Relaxed structures from a DFT study of the reaction Si2H6* + Br* → SiH3SiH2* + HBr* on Si-terminated tetragonal WSi2(112) precovered with 6.4 Br per nm²

They can include metastable forms and reference structures, such as a clean host or a free molecule. Learned potentials proposed many of the starting structures, and made any amorphous part.

A slab (Br8Si60W24), relaxed in rev-vdW-DF2 with the first 48 atoms held:
92
Lattice="12.8777 0 0 -3.2607 9.6582 0 0 0 30" pbc="T T F"
Si 3.079 3.092 6
Si 9.518 3.092 6
Si -0.154 6.311 6
Si 6.285 6.311 6
Si 3.051 9.531 6
Si 9.49 9.531 6
Si 5.51 2.3 6.67
Si 11.949 2.3 6.67
Si 2.276 5.519 6.67
Si 8.715 5.519 6.67
Si -0.957 8.739 6.67
Si 5.482 8.739 6.67
W 1.479 1.485 7.321
W 7.918 1.485 7.321
W 4.685 4.705 7.321
W 11.124 4.705 7.321
W 1.451 7.924 7.321
W 7.89 7.924 7.321
Si 3.887 0.671 7.973
Si 10.326 0.671 7.973
Si 0.654 3.89 7.973
Si 7.093 3.89 7.973
Si 3.86 7.109 7.973
Si 10.299 7.109 7.973
Si 3.085 3.098 8.643
Si 9.524 3.098 8.643
Si -0.148 6.317 8.643
Si 6.29 6.317 8.643
Si 3.057 9.537 8.643
Si 9.496 9.537 8.643
W 5.493 2.283 9.294
W 11.932 2.283 9.294
W 2.26 5.503 9.294
W 8.699 5.503 9.294
W -0.973 8.722 9.294
W 5.465 8.722 9.294
Si 1.462 1.468 9.946
Si 7.901 1.468 9.946
Si 4.668 4.688 9.946
Si 11.107 4.688 9.946
Si 1.435 7.907 9.946
Si 7.874 7.907 9.946
Si 3.893 0.676 10.616
Si 10.332 0.676 10.616
Si 0.66 3.896 10.616
Si 7.099 3.896 10.616
Si 3.866 7.115 10.616
Si 10.304 7.115 10.616
W 3.097 3.09 11.286
W 9.516 3.076 11.301
W -0.154 6.312 11.273
W 6.268 6.327 11.255
W 3.065 9.523 11.322
W 9.486 9.526 11.284
Si 11.932 2.283 11.88
Si 2.283 5.515 11.877
Si 8.672 5.539 11.885
Si -0.942 8.729 11.861
Si 5.418 8.749 11.907
Si 5.492 2.294 12
Si 7.99 1.458 12.624
Si 8.013 7.872 12.606
Si 4.716 4.729 12.67
Si 11.116 4.678 12.713
Si 1.435 7.891 12.723
Si 1.442 1.451 12.783
W 0.633 3.895 13.112
W 3.847 0.625 13.162
W 10.389 0.721 13.236
W 7.149 3.948 13.16
W 10.359 7.135 13.186
W 3.865 7.06 13.279
Si 2.943 3.266 13.8
Si 6.148 0.096 13.914
Si 9.548 3.049 13.905
Si -0.163 6.232 13.863
Si 9.539 9.486 13.884
Si 6.19 7.978 14.034
Si 9.041 5.383 14.345
Si -0.623 2.209 14.494
Si 2.144 5.544 14.518
Si -0.806 8.619 14.491
Si 5.962 5.705 14.56
Si 6.818 2.217 14.799
Br 3.769 1.999 15.58
Br 3.353 8.266 15.698
Br 6.676 9.484 15.811
Br -0.634 2.272 16.76
Br 1.977 5.287 16.77
Br 5.775 5.596 16.823
Br -0.876 8.526 16.758
Br 7.343 2.059 16.984
